Computed values

- Ti2RuIr (P4/mmm), (311) surface: r²SCAN work function 3.83 eV
- rhombohedral C60 polymer (C): HSE calculated least direct gap 1.45 eV; vs expt.: C (diamond): smallest direct gap = 7.3 eV (E0' transition)